Simulation summary

Q: What does HSE give for CaGa2Se4 in I422?
A: The computed minimum direct energy gap is 2.84 eV and the bandgap calculated with spin–orbit coupling (SOC) is 2.59 eV.